[r2SCAN+rVV10] Fe2La2I (P6_3/mmc, no. 194): I 5p PDOS per atom integrated over occupied states = 5.2, I 5p-band center vs. EF (occupied states) = -4.90 eV
[r2SCAN+rVV10] lithium fluorosulfonate (C2/m, no. 12): S 3p PDOS per atom integrated over occupied states = 1.3, centroid of the occupied S 3p PDOS (E_VBM = 0) = -5.94 eV, O 2p PDOS per atom integrated over occupied states = 4.9, centroid of the occupied O 2p PDOS (E_VBM = 0) = -2.60 eV, F 2p PDOS per atom integrated over occupied states = 5.4, centroid of the occupied F 2p PDOS (E_VBM = 0) = -4.68 eV
[r2SCAN+rVV10] C20H11ClN2O2 (P-1, no. 2): N 2p PDOS per atom integrated over occupied states = 3.4, centroid of the occupied N 2p PDOS (E_VBM = 0) = -4.75 eV, Cl 3p PDOS per atom integrated over occupied states = 5.1, centroid of the occupied Cl 3p PDOS (E_VBM = 0) = -3.28 eV
[r²SCAN] V4Ti2Ge3C3 (C2/c, no. 15): Ti 3d PDOS per atom integrated over occupied states = 2.9, Ti 3d-band center vs. EF (occupied states) = -2.84 eV, V 3d PDOS per atom integrated over occupied states = 3.9, V 3d-band center vs. EF (occupied states) = -2.68 eV, Ge 4s PDOS per atom integrated over occupied states = 1.4, Ge 4s-band center vs. EF (occupied states) = -9.05 eV
[r2SCAN+rVV10] CsRbGeSe2S (C2/m): Cs 5p PDOS per atom integrated over occupied states = 6.0, centroid of the occupied Cs 5p PDOS (E_VBM = 0) = -7.66 eV, Rb 4p PDOS per atom integrated over occupied states = 6.0, centroid of the occupied Rb 4p PDOS (E_VBM = 0) = -10.16 eV, Ge 4s PDOS per atom integrated over occupied states = 1.2, centroid of the occupied Ge 4s PDOS (E_VBM = 0) = -9.25 eV
[r²SCAN] Cu5Sc4La (P4/mmm, no. 123): La 5d PDOS per atom integrated over occupied states = 2.6, La 5d-band center vs. EF (occupied states) = -1.77 eV, La 4f PDOS per atom integrated over occupied states = 0.2, La 4f-band center vs. EF (occupied states) = -1.32 eV, Sc 3d PDOS per atom integrated over occupied states = 1.9, Sc 3d-band center vs. EF (occupied states) = -1.89 eV
[r²SCAN] Mg4PtAu2 (R-3m): Pt 5d PDOS per atom integrated over occupied states = 9.5, Pt 5d-band center vs. EF (occupied states) = -3.14 eV, Au 5d PDOS per atom integrated over occupied states = 9.8, Au 5d-band center vs. EF (occupied states) = -5.16 eV
[r²SCAN] Al4Sr7Si9 (Fmm2, no. 42): Al 3p PDOS per atom integrated over occupied states = 2.4, Al 3p-band center vs. EF (occupied states) = -3.65 eV, Si 3p PDOS per atom integrated over occupied states = 3.4, Si 3p-band center vs. EF (occupied states) = -2.82 eV
[r²SCAN] Mg2In3Sn2 (P-1): Sn 5p PDOS per atom integrated over occupied states = 2.7, Sn 5p-band center vs. EF (occupied states) = -3.05 eV
[r²SCAN] Ta2FeGa3 (P63/mmc): Ga 4p PDOS per atom integrated over occupied states = 2.4, Ga 4p-band center vs. EF (occupied states) = -4.59 eV
[r²SCAN] Ag6Zn3Ga2 (P-1): Ag 4d PDOS per atom integrated over occupied states = 9.8, Ag 4d-band center vs. EF (occupied states) = -5.24 eV, Zn 3d PDOS per atom integrated over occupied states = 10, Zn 3d-band center vs. EF (occupied states) = -7.84 eV, Ga 4s PDOS per atom integrated over occupied states = 1.5, Ga 4s-band center vs. EF (occupied states) = -6.83 eV
[r²SCAN] Rb2KPb2F7 (C2/m): Rb 4p PDOS per atom integrated over occupied states = 6.0, centroid of the occupied Rb 4p PDOS (E_VBM = 0) = -9.63 eV, K 3p PDOS per atom integrated over occupied states = 6.0, centroid of the occupied K 3p PDOS (E_VBM = 0) = -12.33 eV, Pb 6s PDOS per atom integrated over occupied states = 1.8, centroid of the occupied Pb 6s PDOS (E_VBM = 0) = -4.97 eV
[r2SCAN+rVV10] C3H5N2NaO4S (P21/c): H 1s PDOS per atom integrated over occupied states = 0.5, centroid of the occupied H 1s PDOS (E_VBM = 0) = -6.50 eV, S 3p PDOS per atom integrated over occupied states = 1.5, centroid of the occupied S 3p PDOS (E_VBM = 0) = -6.60 eV
[r2SCAN+rVV10] C6H8N2O3S (P21/c): C 2p PDOS per atom integrated over occupied states = 2.8, centroid of the occupied C 2p PDOS (E_VBM = 0) = -5.23 eV, H 1s PDOS per atom integrated over occupied states = 0.5, centroid of the occupied H 1s PDOS (E_VBM = 0) = -7.28 eV, O 2p PDOS per atom integrated over occupied states = 4.9, centroid of the occupied O 2p PDOS (E_VBM = 0) = -3.80 eV
[r²SCAN] Hf3N2 (R-3c): Hf 5d PDOS per atom integrated over occupied states = 2.7, Hf 5d-band center vs. EF (occupied states) = -2.65 eV, N 2p PDOS per atom integrated over occupied states = 4.1, N 2p-band center vs. EF (occupied states) = -4.98 eV
[r²SCAN] Pt8Zn2Ge (C2/m): Pt 5d PDOS per atom integrated over occupied states = 9.1, Pt 5d-band center vs. EF (occupied states) = -3.32 eV, Zn 3d PDOS per atom integrated over occupied states = 10, Zn 3d-band center vs. EF (occupied states) = -7.24 eV, Ge 4s PDOS per atom integrated over occupied states = 1.5, Ge 4s-band center vs. EF (occupied states) = -9.70 eV
[r²SCAN] AuCuSb3 (P-6c2, no. 188): Cu 3d PDOS per atom integrated over occupied states = 9.7, Cu 3d-band center vs. EF (occupied states) = -3.62 eV, Au 5d PDOS per atom integrated over occupied states = 9.6, Au 5d-band center vs. EF (occupied states) = -5.01 eV, Sb 5s PDOS per atom integrated over occupied states = 1.9, Sb 5s-band center vs. EF (occupied states) = -9.13 eV
[r2SCAN+rVV10] C5H13N3O4S (P-1, no. 2): C 2p PDOS per atom integrated over occupied states = 2.5, centroid of the occupied C 2p PDOS (E_VBM = 0) = -5.81 eV, H 1s PDOS per atom integrated over occupied states = 0.5, centroid of the occupied H 1s PDOS (E_VBM = 0) = -7.08 eV, O 2p PDOS per atom integrated over occupied states = 5.0, centroid of the occupied O 2p PDOS (E_VBM = 0) = -4.50 eV
[r²SCAN] Sn6Au3Ni (P2_1/c, no. 14): Ni 3d PDOS per atom integrated over occupied states = 8.9, Ni 3d-band center vs. EF (occupied states) = -2.15 eV, Au 5d PDOS per atom integrated over occupied states = 9.6, Au 5d-band center vs. EF (occupied states) = -5.20 eV, Sn 5s PDOS per atom integrated over occupied states = 1.6, Sn 5s-band center vs. EF (occupied states) = -7.15 eV
[r²SCAN] CuAgSb (F-43m): Sb 5p PDOS per atom integrated over occupied states = 3.9, Sb 5p-band center vs. EF (occupied states) = -3.31 eV
[r²SCAN] Zn15Au4Ag (P4/mmm, no. 123): Ag 4d PDOS per atom integrated over occupied states = 9.8, Ag 4d-band center vs. EF (occupied states) = -5.83 eV, Au 5d PDOS per atom integrated over occupied states = 9.8, Au 5d-band center vs. EF (occupied states) = -5.61 eV, Zn 3d PDOS per atom integrated over occupied states = 10, Zn 3d-band center vs. EF (occupied states) = -8.07 eV
[r2SCAN+rVV10] In4MnCdSe8 (P-4, no. 81): Cd 4d PDOS per atom integrated over occupied states = 10, centroid of the occupied Cd 4d PDOS (E_VBM = 0) = -7.92 eV, Mn 3d PDOS per atom integrated over occupied states = 5.3, centroid of the occupied Mn 3d PDOS (E_VBM = 0) = -2.49 eV, In 5s PDOS per atom integrated over occupied states = 1.0, centroid of the occupied In 5s PDOS (E_VBM = 0) = -5.88 eV
[r²SCAN] Ga2MgBaSi (Imm2, no. 44): Ba 5p PDOS per atom integrated over occupied states = 5.9, Ba 5p-band center vs. EF (occupied states) = -13.79 eV, Ga 4s PDOS per atom integrated over occupied states = 1.2, Ga 4s-band center vs. EF (occupied states) = -6.65 eV, Ga 4p PDOS per atom integrated over occupied states = 2.6, Ga 4p-band center vs. EF (occupied states) = -3.03 eV
[r²SCAN] WLa6O12 (R-3, no. 148): O 2p PDOS per atom integrated over occupied states = 4.8, centroid of the occupied O 2p PDOS (E_VBM = 0) = -1.46 eV
[r²SCAN] Sn3InIr (Pmma, no. 51): Sn 5s PDOS per atom integrated over occupied states = 1.4, Sn 5s-band center vs. EF (occupied states) = -7.62 eV, Sn 5p PDOS per atom integrated over occupied states = 2.5, Sn 5p-band center vs. EF (occupied states) = -3.49 eV
[r²SCAN] dhcp palladium: Pd 4d PDOS per atom integrated over occupied states = 9.2, Pd 4d-band center vs. EF (occupied states) = -2.58 eV
[r²SCAN] CaNi2P2 (P4/nmm): Ni 3d PDOS per atom integrated over occupied states = 8.9, Ni 3d-band center vs. EF (occupied states) = -2.42 eV, P 3p PDOS per atom integrated over occupied states = 4.0, P 3p-band center vs. EF (occupied states) = -4.37 eV
[r²SCAN] PbRuP2O8 (C2/m, no. 12): Pb 6s PDOS per atom integrated over occupied states = 1.9, centroid of the occupied Pb 6s PDOS (E_VBM = 0) = -6.21 eV, Pb 6p PDOS per atom integrated over occupied states = 0.7, centroid of the occupied Pb 6p PDOS (E_VBM = 0) = -4.78 eV, Ru 4d PDOS per atom integrated over occupied states = 5.9, centroid of the occupied Ru 4d PDOS (E_VBM = 0) = -3.68 eV
[r²SCAN] CePd2Si2 (I4/mmm): Ce 5d PDOS per atom integrated over occupied states = 2.3, Ce 5d-band center vs. EF (occupied states) = -2.59 eV, Ce 4f PDOS per atom integrated over occupied states = 1.1, Ce 4f-band center vs. EF (occupied states) = -0.40 eV, Pd 4d PDOS per atom integrated over occupied states = 9.2, Pd 4d-band center vs. EF (occupied states) = -3.73 eV
[r²SCAN] FePt9Ga2 (P4/mmm): Ga 4p PDOS per atom integrated over occupied states = 2.1, Ga 4p-band center vs. EF (occupied states) = -5.01 eV
[r2SCAN+U] MnInBF6 (C2, no. 5): B 2p PDOS per atom integrated over occupied states = 0.8, centroid of the occupied B 2p PDOS (E_VBM = 0) = -8.25 eV, F 2p PDOS per atom integrated over occupied states = 5.6, centroid of the occupied F 2p PDOS (E_VBM = 0) = -5.27 eV
[r²SCAN] Ru2VGe (P4/mmm): Ru 4d PDOS per atom integrated over occupied states = 7.4, Ru 4d-band center vs. EF (occupied states) = -3.24 eV, V 3d PDOS per atom integrated over occupied states = 3.7, V 3d-band center vs. EF (occupied states) = -2.54 eV, Ge 4s PDOS per atom integrated over occupied states = 1.3, Ge 4s-band center vs. EF (occupied states) = -10.38 eV